Simulation summary

antipolar orthorhombic (Pbca) HfO2 with Sc on 6.25% of the cation sites and H on 3.12% of the anion sites, stress-free, one quasi-random Hf30Sc2O62H2 cell / HSE06 on r²SCAN+rVV10 geometries (remark: not checked against measurements) / ΔE relative to the polar Pca2_1 phase: -11.5 meV per formula unit
monoclinic (P21/c) HfO2 with Sc on 12.5% of the cation sites and Mo on 6.25% of the cation sites, stress-free, one quasi-random Hf26Sc4Mo2O64 cell / HSE06 on r²SCAN+rVV10 geometries (remark: not checked against measurements) / ΔE relative to the polar Pca2_1 phase: -66.5 meV per formula unit
t-phase (P42/nmc) Hf0.5Zr0.5O2 with La and Gd dopants on 6.25% and 6.25% of the cation sites and compensating vacancies on 3.12% of the O sublattice, relaxed lattice parameters and positions (zero stress), one Hf14Zr14La2Gd2O62 SQS, no configurational averaging / r²SCAN (remark: the same calculation in r2SCAN+rVV10 missed its lab check; the tetragonal cell has distorted in this method) / ΔE relative to the polar Pca2_1 phase: -14.7 meV per formula unit
antipolar orthorhombic (Pbca) HfO2 with N on 3.12% of the anion sites and H on 3.12% of the anion sites, Hf32O60N2H2 periodic cell, no epitaxial constraint, relaxed lattice / r²SCAN+rVV10 (remark: not checked against measurements) / ΔE relative to the polar Pca2_1 phase: -19.4 meV per formula unit
Eu-doped tetragonal (P42/nmc) Hf0.5Zr0.5O2 with Eu on 6.25% of cation sites and compensating vacancies on 1.56% of O sites, relaxed lattice parameters and positions (zero stress), one Hf15Zr15Eu2O63 SQS, no configurational averaging / r²SCAN (remark: the same calculation in r2SCAN+rVV10 missed its lab check; the tetragonal cell has distorted in this method) / ΔE relative to the polar Pca2_1 phase: 21.8 meV per formula unit
tetragonal Hf0.5Zr0.5O2:Al,W (P42/nmc, 12.5% Al and 6.25% W relative to all cations), relaxed lattice parameters and positions (zero stress), one Hf13Zr13Al4W2O64 SQS, no configurational averaging / LDA (remark: the same calculation in r2SCAN+rVV10 missed its lab check; the tetragonal cell is distorted, and is tetragonal only on average) / ΔE relative to the polar Pca2_1 phase: -49.1 meV per formula unit
ZrO2 in the monoclinic P21/c phase, La substituting on 3.12% of cation sites and H on 1.56% of anion sites, relaxed lattice parameters and positions (zero stress), one Zr31LaO63H SQS, no configurational averaging / r²SCAN (remark: not checked against measurements) / ΔE relative to the polar Pca2_1 phase: -36.9 meV per formula unit
Hf0.5Zr0.5O2:K (6.25 cat%) in the monoclinic P21/c phase with compensating V_O on 4.69% of sites, relaxed lattice parameters and positions (zero stress), one Hf15Zr15K2O61 SQS, no configurational averaging / LDA (remark: not checked against measurements; a more distorted form of the stress-free polar phase is lower) / ΔE relative to the polar Pca2_1 phase: -29.6 meV per formula unit
Mg,Nb co-doped antipolar orthorhombic Pbca ZrO2 with 6.25% Mg and 12.5% Nb on the cation sites, relaxed lattice parameters and positions (zero stress), one Zr26Nb4Mg2O64 SQS, no configurational averaging / HSE06 on r²SCAN+rVV10 geometries (remark: not checked against measurements) / ΔE relative to the polar Pca2_1 phase: 0.3 meV per formula unit
Al,W co-doped antipolar orthorhombic Pbca Hf0.5Zr0.5O2 with 6.25% Al and 3.12% W on the cation sites, relaxed lattice parameters and positions (zero stress), one Zr15Hf14Al2WO64 SQS, no configurational averaging / r²SCAN+rVV10 (remark: not checked against measurements) / ΔE relative to the polar Pca2_1 phase: 1.0 meV per formula unit
tetragonal (P42/nmc) HfO2 with Se on 3.12% of the anion sites, stress-free, Hf32O62Se2 cell / PBEsol (remark: the same calculation in r2SCAN+rVV10 missed its lab check; the tetragonal cell is distorted, and is tetragonal only on average) / ΔE relative to the polar Pca2_1 phase: 37.7 meV per formula unit
antipolar orthorhombic (Pbca) HfO2 doped with 6.25 cat.% Tm, charge-compensated by oxygen vacancies on 1.56% of the O sites, relaxed lattice parameters and positions (zero stress), one Hf30Tm2O63 SQS, no configurational averaging / LDA (remark: not checked against measurements) / ΔE relative to the polar Pca2_1 phase: -10.4 meV per formula unit
HfO2:Sr,Nb (3.12 and 6.25 cat%, respectively) in the monoclinic P21/c phase, relaxed lattice parameters and positions (zero stress), one Hf29Nb2SrO64 SQS, no configurational averaging / r²SCAN (remark: not checked against measurements) / ΔE relative to the polar Pca2_1 phase: -53.9 meV per formula unit
non-polar orthorhombic HfO2 (space group Pbcn) co-doped with 6.25 cat.% Ba and 12.5 cat.% Ta, relaxed lattice parameters and positions (zero stress), one Hf26Ta4Ba2O64 SQS, no configurational averaging / r²SCAN (remark: not checked against measurements) / ΔE relative to the polar Pca2_1 phase: -48.6 meV per formula unit
ZrO2:Tm (6.25 cat%) in the monoclinic P21/c phase with compensating V_O on 1.56% of sites, relaxed lattice parameters and positions (zero stress), one Zr30Tm2O63 SQS, no configurational averaging / LDA (remark: not checked against measurements) / ΔE relative to the polar Pca2_1 phase: -32.0 meV per formula unit
non-polar orthorhombic Hf0.5Zr0.5O2 (space group Pbcn) co-doped with 3.12 cat.% Zn and 3.12 cat.% W, relaxed lattice parameters and positions (zero stress), one Hf15Zr15ZnWO64 SQS, no configurational averaging / PBEsol (remark: not checked against measurements) / ΔE relative to the polar Pca2_1 phase: 65.2 meV per formula unit
P21/c-phase HfO2 with 3.12% of cation sites Al, 3.12% of cation sites Y and 1.56% of O sites vacant to compensate charge, relaxed lattice parameters and positions (zero stress), one Hf30AlYO63 SQS, no configurational averaging / PBEsol (remark: not checked against measurements) / ΔE relative to the polar Pca2_1 phase: -57.9 meV per formula unit
monoclinic (P21/c) HfO2 with Al on 12.5% of the cation sites, Si on 6.25% of the cation sites and compensating vacancies on 3.12% of the O sites, stress-free, one quasi-random Hf26Al4Si2O62 cell / HSE06 on r²SCAN+rVV10 geometries (remark: not checked against measurements) / ΔE relative to the polar Pca2_1 phase: -100.1 meV per formula unit
ZrO2:Ca,Mo (6.25 and 6.25 cat%, respectively) in the monoclinic P21/c phase, relaxed lattice parameters and positions (zero stress), one Zr28Ca2Mo2O64 SQS, no configurational averaging / PBEsol (remark: not checked against measurements) / ΔE relative to the polar Pca2_1 phase: -39.5 meV per formula unit
non-polar orthorhombic (Pbcn) Hf0.5Zr0.5O2 with Se on 3.12% of the anion sites, relaxed lattice parameters and positions (zero stress), one Hf16Zr16O62Se2 SQS, no configurational averaging / r²SCAN (remark: not checked against measurements) / ΔE relative to the polar Pca2_1 phase: -3.2 meV per formula unit
HfO2:Al,Mo (12.5 and 6.25 cat%, respectively) in the monoclinic P21/c phase, relaxed lattice parameters and positions (zero stress), one Hf26Al4Mo2O64 SQS, no configurational averaging / PBEsol (remark: not checked against measurements) / ΔE relative to the polar Pca2_1 phase: -70.9 meV per formula unit
HfO2:Tb (12.5 cat%) in the monoclinic P21/c phase with compensating V_O on 3.12% of sites, relaxed lattice parameters and positions (zero stress), one Hf28Tb4O62 SQS, no configurational averaging / HSE06 on r²SCAN+rVV10 geometries (remark: not checked against measurements) / ΔE relative to the polar Pca2_1 phase: -40.8 meV per formula unit
HfO2:Al,H (Pbcn, Al cation fraction 6.25%, H anion fraction 3.12%), relaxed lattice parameters and positions (zero stress), one Hf30Al2O62H2 SQS, no configurational averaging / HSE06 on r²SCAN+rVV10 geometries (remark: not checked against measurements) / ΔE relative to the polar Pca2_1 phase: -6.5 meV per formula unit
Sr,W co-doped antipolar orthorhombic Pbca Hf0.5Zr0.5O2 with 3.12% Sr and 3.12% W on the cation sites, relaxed lattice parameters and positions (zero stress), one Hf15Zr15SrWO64 SQS, no configurational averaging / LDA (remark: not checked against measurements) / ΔE relative to the polar Pca2_1 phase: -18.3 meV per formula unit